Calculated properties

We ran r2SCAN+rVV10 on ordered Sn0.2Ge0.8Te [Immm, #71] and found that its color coordinate L* is 91, its a* is 2, its b* coordinate in CIELAB colour space is -2 and its C*_ab is 3. We ran r2SCAN meta-GGA on Y3Rh2Ir [P-3m1, #164] and found that its color coordinate L* is 75, its a* is 5, its b* coordinate in CIELAB colour space is 19 and its C*_ab is 20.